Calculated properties

| Formula | Space group | Case | Theory | Remark | Result |
|---|---|---|---|---|---|
| silicon carbide (SiC) | P6_3mc, hexagonal | Hf occupying the Si lattice site at a (4,4)-type quadruple Shockley fault lying in the (0001) plane, 4H stacking, Zhdanov numbers ordered toward the Si-polar face, net charge 0, vs. its bulk k site | HSE06 on r2SCAN geometries (VASP) | not checked against measurements | E_site (hexagonal stacking, 0.9 Å from the fault midplane toward the anion face) 0.216 eV; site energy at 1.6 Å from the fault center toward the cation face (cubic stacking) 0.011 eV |
| aluminum (Al) | Fm-3m, cubic | Al vacancy at the (111) coherent twin boundary, ΔE = E(site) − E(bulk site) | PBEsol on rescaled r2SCAN geometries (VASP) | not checked against measurements | site energy at 0.0 Å from the fault center (hexagonal stacking) 0.051 eV; segregation energy in a cubic-stacked layer 2.3 Å from the fault centre -0.044 eV |
| Si | Fd-3m | Al on Si's site at the coherent twin boundary on (111), charge -1, relative to its site in the bulk | r2SCAN (VASP) | not checked against measurements | site energy at 1.2 Å from the fault center (hexagonal stacking) -0.025 eV; segregation energy in a cubic-stacked layer 2.0 Å from the fault centre -0.017 eV; segregation energy in a cubic-stacked layer 4.3 Å from the fault centre -0.003 eV; segregation energy in a cubic-stacked layer 5.1 Å from the fault centre 0.004 eV; segregation energy in a cubic-stacked layer 7.5 Å from the fault centre -0.001 eV |
| gallium(III) arsenide (GaAs) | F-43m, cubic | Se substituting for As at an intrinsic stacking fault (ISF) on (111), net charge +1, measured from its energy in the bulk on whichever side of the polar fault is lower in energy | r2SCAN (VASP) | not checked against measurements; uncertain by about 0.005 eV from the potential step across the fault | E_site (hexagonal stacking, 0.4 Å from the fault midplane toward the anion face) -0.026 eV; site energy at 2.9 Å from the fault center toward the cation face (hexagonal stacking) -0.018 eV; segregation energy E_seg (negative if favorable) in locally cubic stacking, 3.7 Å from the fault center on the anion-face side -0.004 eV; segregation energy E_seg (negative if favorable) in locally cubic stacking, 10.2 Å from the fault center on the anion-face side 0.002 eV |
| GaP | F-43m | interstitial Cu at the intrinsic stacking fault on (111), charge +1, relative to its lowest site in the bulk on the polar fault's lower-energy side | r2SCAN (VASP) | not checked against measurements; uncertain by about 0.005 eV from the potential step across the fault | site energy E_site for a position adjacent to 3 P and 3 Ga, offset 0.3 Å from the middle of the fault toward the anion-polar face 0.026 eV; site energy E_site for a position adjacent to 3 P and 3 Ga, offset 1.6 Å from the middle of the fault toward the anion-polar face 0.149 eV; defect site energy at a distance of 2.8 Å from the central plane of the fault in the cation-face direction (coordination: 3 P, 3 Ga) 0.062 eV; site energy at 4.4 Å from the fault center toward the anion face, next to 4 P -0.014 eV; relative energy of the site coordinated by 4 P, 5.1 Å from the fault centre towards the cation-terminated face -0.007 eV; site energy at 10.7 Å from the fault center toward the anion face, next to 4 P 0.001 eV |
| germanium (Ge) | Fd-3m, cubic | Al solute atom at an Ge lattice site, coherent TB on (111),, charge 0, carrier retained (heavily doped case), bulk site taken as zero | PBEsol on rescaled r2SCAN geometries (VASP) | not checked against measurements | site energy at 1.2 Å from the fault center (hexagonal stacking) -0.004 eV; segregation energy in a cubic-stacked layer 2.1 Å from the fault centre -0.005 eV |